Calculated properties

| Crystal | Case | Theory | Formation energy [eV] |
|---|---|---|---|
| full-Heusler FeCo2Ge | neutral Fe vacancy, 32-atom host supercell, chemical potentials taken from the elemental phases | GGA-PBEsol | 0.24 |